First-principles data

An Ag_i center in cubic indium oxide was studied in r2SCAN with HSE06 band edges (remark: a lower state may be missing; such peaks were too low in GaN), where its free-to-bound emission peak (radiative electron capture, initial q = +2) equals 1.06 eV. Zr on Al's site in AlSb (F-43m) was studied in r2SCAN+rVV10 with HSE06 band edges (remark: such peaks were too low in GaN; this method missed its lab check on levels), where its luminescence band maximum for radiative capture of a hole by the defect with charge 0 equals 0.86 eV. A Co_i center in monoclinic gallium aluminum nitride GaAl7N8 (Cm) (ordered phase of the alloy) was studied in r2SCAN with HSE06 band edges (remark: a lower state may be missing; such peaks were too low in GaN), where its luminescence band maximum for radiative capture of a hole by the defect with charge 0 equals 2.64 eV. Within r2SCAN with HSE06 band edges, Re on Si's site in 3C-SiC (F-43m) (remark: such peaks were too low in GaN) is found to have a free-to-bound emission peak (radiative electron capture, initial q = +2) of 1.43 eV.